Simulation summary

Calculations on the (2-1-12) surface of Ge3N4 (P31c) with r2SCAN yield a surface energy per unit area of 2.20 J/m^2.

With r2SCAN, we obtain for Ba3AlO (Pm-3m) a ρ of 4.61 g/cm^3, a cohesive energy of the solid of 3.71 eV atom⁻¹ and a N(E_F) of 0.69 per eV per atom.

With r2SCANh, we obtain for ordered Al2CSe0.125S0.875 (I-4) a net magnetization of 0.00 μ_B/atom.

With r2SCAN+rVV10, we obtain for the O4SeTl2(001) surface (Pnma) an IP of 6.18 eV.

With HSE06, we obtain for Ca2LaFe2GaO8 (Pm) a net magnetization of 0.00 μ_B/atom.

Calculations on the Al2Se3(201) surface (Cc) with r2SCAN yield a surface energy per unit area of 0.41 J/m^2.

Calculations on 15R-ZnS (R3m) with r2SCAN yield a ρ of 4.13 g/cm^3, a formation energy with respect to competing phases of -597 meV per atom and a cohesive energy of the solid of 3.19 eV atom⁻¹. As measured, ZnS (phase not stated) has a density of 4100 kg/m³ (Ag-activated scintillator) and a cohesive energy of 615.51 kJ/mol (atomisation enthalpy at 298 K).

With r2SCAN, we obtain for an interstitial Al atom (Al_i) in Ca2GdO3 (P-3m1) (remark: for that concentration alone, with the framework broken) an E_b of one added Al atom of -4.01 eV.